Computed values

| Compound | Symmetry | Theory | Remark | Result |
|---|---|---|---|---|
| nickel monosilicide (111) (Pnma)/Ga₄GeO₈ (001) (C2/m) interface | - | r²SCAN+rVV10 | this method failed a lab check: work of separation | ideal work of separation (W_sep) 2.00 J m⁻² |
| bismuth selenide/WSTe vdW heterojunction | - | r²SCAN+rVV10 with HSE06 band edges | unreliable, as it has next to no gap | band offset CBM(Bi₂Se₃) − CBM(WSTe) -1.97 eV |
| Hf₃InN₂ | No. 194 | r2SCAN | - | magnetization M 0.00 Bohr magnetons per atom |
| Ba₃P₄ (110) (Fdd2)/cadmium tin arsenide (100) (I4̄2d) interface | - | r²SCAN+rVV10 | - | ideal work of separation (W_sep) 0.932 J m⁻²; minimum atom–atom distance between film and substrate 2.41 Å; interface dipole barrier -1.66 eV |